Calculated properties

Formula; Symmetry; Case; Method; Remark; Result
TaMoS3Se; P3m1; Se-site Bi (next to 3 Ta), 1 in 6; r2SCAN+D3(BJ); -; substitutional energy 2.0 eV
(110)-oriented YTaO4 surface; I41md; 7.3 Å film; sX-LDA; -; conduction band minimum below the vacuum level 3.6 eV
BaNiF6; -; (11-20) film, about 11 Å thick, with Cl for the outermost F; HSE06 hybrid DFT; doubtful: the run may have ended in a false, metastable or unconverged electronic or spin state; calculated bandgap energy 0.0 eV
Hf4ZrSTe9; Cm; free-standing 2D crystal, 1 layer; rVV10; -; electronic DOS in a window of about ±0.2 eV centered on the Fermi energy 0.221 states/eV per atom
Hf3Si2; P4/mbm; Cd substituting for Hf (6-fold site), 1 in 18; r2SCAN+SOC; doubtful: it includes the strain energy of another functional's geometry; substitutional energy 3.1 eV
Ta2TiNi3Al18; C2; -; EAM (force field); -; bulk modulus B0 82 GPa
Al4Zr2C5; R-3m; -; r2SCAN meta-GGA; -; electronic DOS in a window of about ±0.4 eV centered on the Fermi energy 0.150 states/eV per atom
FrRbCu2Te2; Cm; -; r2SCAN meta-GGA; -; "calculated widest band gap in the vicinity of the Fermi level 0.702 eV; calculated ε(lowest unoccupied) − ε(highest occupied) 0.702 eV"
SrRu2BGe2; P4/mmm; neutral Sr vacancy, 24-atom cell, from the pure elements; DFT (PBEsol); -; ΔEf 2.6 eV
VNiP; P-62m; neutral Ni vacancy, 27-atom cell; r2SCAN meta-GGA; -; "mean outward NN displacement Δr around the defect -0.037 angstrom; maximum host-atom displacement 0.094 angstrom"
Ir3Rh; -; (0001) slab, about 11 Å thick, with Zn for the outermost Ir; r2SCAN meta-GGA; -; workfunction 4.7 eV
(10-10)-oriented FeNi2 surface; P-62m; 11.7 Å film; PBEsol+DMFT; -; "highest long-lived on-site d-electron moment in the paramagnetic (PM) phase 2.643 μ_B; largest instantaneous d-electron local moment 2.818 μ_B"
Sr2Ag6Sn; P-3m1; -; PET-MAD-S 1.6 (machine-learned potential); -; "GH 12.01 GPa; Young's modulus (Voigt–Reuss–Hill average) 33.59 GPa; stiffness matrix element C11 70.93 GPa; stiffness matrix element C12 39.57 GPa; stiffness matrix element C13 51.89 GPa; stiffness matrix element C33 75.07 GPa"
rutile-type RuO2; -; -; PBEsol+DMFT; -; "highest long-lived on-site d-electron moment in the paramagnetic (PM) phase 0.686 μ_B; largest instantaneous d-electron local moment 1.671 μ_B"
(110)-oriented Ti4CuGa5 surface; P4/m; 8.8 Å film; DFT-LDA; -; workfunction 3.7 eV
Ba3SeTe2; P-3m1; -; DFT (PBEsol); -; atomic volume 40 A^3/atom
W3MoS5Te3; P3m1; Te-site Bi (site 1 of 3), 1 in 9; r2SCAN+rVV10; -; substitutional energy 1.0 eV
Pd2CuSn; P4/mmm; -; DFT (PBEsol); -; electronic DOS in a window of about ±0.4 eV centered on the Fermi energy 0.473 states/eV per atom
Y4GeBiSe2; P2/m; Pb substituting for Bi, 1 in 4; PET-MAD-S 1.6 (machine-learned potential); -; substitutional energy 0.8 eV
Cd3Hg4STe6; P1; Hg-site Zn (site 2 of 4), 1 in 8; DFT (PBEsol); -; substitutional energy -0.5 eV
(100)-oriented In2GaPSb2 surface; I-4m2; 10.9 Å film; DFT (PBEsol); -; VBM depth below vacuum 4.5 eV
Ga3Al4P4As3; R3m; neutral As-on-Ga antisite defect (site 1 of 3), 42-atom cell; HSE06 hybrid DFT; -; "calculated widest band gap in the vicinity of the Fermi level 0.729 eV; calculated ε(lowest unoccupied) − ε(highest occupied) 0.729 eV"
AgAlSTe; Cc; -; HSE06 hybrid DFT; -; calculated bandgap energy 2.4 eV
(100)-oriented ZrMnPt2 surface; I4/mmm; 8.0 Å film; PET-OMat-S (machine-learned potential); -; surface energy γ 1.7 J m⁻²
Pd9Te16N2; C2/m; close pair; N12; -; electronic DOS in a window of about ±0.4 eV centered on the Fermi energy 0.531 states/eV per atom
KCuSe; P63/mmc; Se-site Br, 1 in 8; DFT (PBEsol); -; substitutional energy 1.1 eV
(010)-oriented PtPd5GeSi2 surface; Amm2; 5.6 Å film; DFT (PBEsol); -; electronic DOS in a window of about ±0.2 eV centered on the Fermi energy 0.292 states/eV per atom
Ga6AlP7; Imm2; -; r2SCAN meta-GGA; -; "unit-cell edge length a 3.858 angstrom; length of lattice vector b 27.00 angstrom; cell length c 5.455 angstrom"
Ti5Co7; P-3m1; -; r2SCAN meta-GGA; doubtful; enthalpy of formation -0.2 eV atom⁻¹
SnSi3C; R3m; -; r2SCAN meta-GGA; -; "unit-cell edge length a 3.715 angstrom; cell length c 46.57 angstrom; crystal density 3.849 g/cm³; average nearest-neighbor distance ⟨dNN⟩ 2.189 angstrom; shortest interatomic distance 1.893 angstrom"
Y2ScGa6; P6/mmm; -; HSE06 hybrid DFT; doubtful: it includes the strain energy of another functional's geometry; enthalpy of formation -0.7 eV atom⁻¹
SrZn2AlSi; I4mm; (100) surface, 10.6 Å film; DFT-LDA; doubtful: it includes the strain energy of another functional's geometry; surface energy γ 1.1 J m⁻²